LiGdCl4 in I41/a, tetragonal / time-dependent LDA / main peak of electron energy loss by TDDFT: 20.6 eV